Calculated properties

CaCuIn2 (No. 63), substitutional zirconium on the calcium site, sublattice concentration 1/8 / HSE / substitution energy: 1.13 eV